Calculations on a freestanding HfO2 membrane with (010) faces and 6 cation layers, derived from the polar oIII polymorph (Pca2_1) (polar axis c, 2×1 cell, bare, doped with 2 N for O and 1 O vacancy per 53 Å² cell, dopants in the second cation layer at the face with the higher vacuum level before doping) with r²SCAN+rVV10 (remark: not checked against measurements) yield a mean change on doping in the bond vectors of cation layer 1 (counted from the face with the higher vacuum level before doping) of 0.29 Å, a mean change on doping in the bond vectors of cation layer 2 (counted from the face with the higher vacuum level before doping) of 0.56 Å, a mean change on doping in the bond vectors of cation layer 3 (counted from the face with the higher vacuum level before doping) of 0.43 Å, a mean change on doping in the bond vectors of cation layer 4 (counted from the face with the higher vacuum level before doping) of 0.20 Å, a mean change on doping in the bond vectors of cation layer 5 (counted from the face with the higher vacuum level before doping) of 0.07 Å and a mean change on doping in the bond vectors of cation layer 6 (counted from the face with the higher vacuum level before doping) of 0.03 Å.
Calculations on a regular Si-O bond near the interface of SiO2 on Si0.5Ge0.5(001) strained to Si (0.8 Å into the amorphous SiO2 from interface 1, total charge 0, reaction: among the atoms of Si-O + H2O, a step that breaks O-H and forms Si-O, Si-O and O-H) with HISS (remark: one path at one site in one model; not checked against measurements) yield an energy of the initial state relative to the neutral site alone and H2O in the gas of -0.13 eV and an energy of the final state relative to the neutral site alone and H2O in the gas of 1.33 eV.
Calculations on Nb_5 on Si(111) terminated with 1 ML CH3, counted as one CH3 per top Si atom (most stable cluster geometry obtained, surface reaction not included) with r²SCAN+rVV10 (remark: this method missed its lab check; an atom lies within the surface; may include a change of the surface itself; includes the cost of raising sunken adatoms to the surface; rests on an intact structure that is metastable against reacting with the surface) yield an energy to detach one atom as an isolated adatom of 2.26 eV.
Calculations on interstitial H in amorphous In-Ga-Sn oxide (In:Ga:Sn = 1:1:1) with HSE06 hybrid DFT (remark: a learned potential made the glass; not checked against measurements; the RPA puts such levels lower in energy; some of its traps are shallow in r2SCAN, and may ionise in a larger cell) yield a standard deviation over sites of the transition level (+1/-1) of 0.24 eV and a standard deviation over sites of the transition level (+1/-1, after any downhill hop at each charge) of 0.24 eV.
Calculations on the H_i-Al_Ge complex in α-quartz germanium oxide (charge 0, C1 symmetry, atom: the defect's H, with 1 O as neighbours) with r2SCAN meta-GGA yield a single-atom (Einstein) wavenumber (stiffest axis, with all other atoms held) of 3338 cm-1, a single-atom (Einstein) wavenumber (middle axis, with all other atoms held) of 1146 cm-1 and a single-atom (Einstein) wavenumber (softest axis, with all other atoms held) of 585 cm-1.
With HSE06 hybrid DFT, we obtain for an O vacancy near the SiO2/Si0.75Ge0.25(001) interface, Si0.75Ge0.25 coherently strained to Si (2.0 Å into the amorphous SiO2 from interface 1, total charge +1, reaction: among the atoms of Si-H-Si, a step that breaks Si-H and forms Si-Si and O-H) (remark: one path at one site in one model; the products have a lower arrangement; not checked against measurements) a reaction energy (final less initial state) of 0.96 eV.
With r²SCAN on HSE06 geometries, we obtain for Y on Zr's site next to interstitial H in monoclinic ZrO2 (P21/c) (charge +1, spin 1/2, about C1 symmetry, nucleus: O with 2 Zr at 2.08 to 2.13 Å, 1 O at 2.31 Å and 1 Y at 2.47 Å, with the most spin) (remark: a lower, rearranged state exists) a quadrupole coupling eQVzz/h of ¹⁷O of -8.40 MHz and a net spin on the atom (in its Voronoi cell) of 0.486 electrons.
Calculations on CH2 adsorbed on Ru(0001) with an F precoverage of 11.8 nm⁻² (surface cell area 1.02 nm²) with rev-vdW-DF2 (remark: this method missed its lab check on clean surfaces) yield a formation energy (against CH4(g) and H2(g)) of 1.27 eV and a change in adsorption energy from the clean surface (positive if weaker) of 0.86 eV.